Simulation summary

With HISS, we obtain for a near-interface C dangling bond (three C–Si back bonds) in model 3 of polar-face 4H-SiC/SiO$_2$ after F addition (depth 0.9 Å in the 4H-SiC, SiO$_2$ on C-face (000$\bar{1}$), interface 2) (remark: one site in one model; shallow levels aren't counted; a lower structure may be missing) a stable charge across the gap of 4H-SiC of 0.00 e.